First-principles data

m-ZrO₂, Bi_Zr defect, total spin moment of 0 μB in the +1 charge state and 1 μB in the 0 charge state by r2SCAN (remark: one charge is never the lowest (negative U); such energies were too low in their lab check) => vertical PL energy, conduction band electron captured by the defect at q = +1 1.76 eV, vertical electron photoionization energy of the defect in charge state 0 3.64 eV
Sn on Nb's site in amorphous Ni60Nb40, mean over sites by PBEsol on r2SCAN geometries (remark: the same calculation in r2SCAN missed its lab check; a learned potential made the glass; only 1 site gave a value; sites were chosen for an easy hop of the host's atom) => activation energy of the vacancy hop relative to that of Nb itself (difference in barriers minus vacancy binding) -0.39 eV
a Ge vacancy near the interface of Al2O3 on Ge(001), 4.7 Å into the Ge from interface 1, the upper (001) face of Ge against Al2O3, at a site bonded to 4 Ge by HSE06 (remark: one site in one model) => total spin magnetic moment (q = 0) 0.00 μ_B, d(Ge–Ge), shortest across the vacancy in the 0 charge state 3.19 angstrom
the gas-phase ion-pair formation e⁻ + MoO(NMe2) → MoO⁻ + NMe2⁺ (rearranged) + e⁻ by r2SCAN-D4//ωB97X-D3(BJ) (remark: not checked against measurements; a ground state's spin is unsure) => thermodynamic threshold energy at 0 K 8.61 eV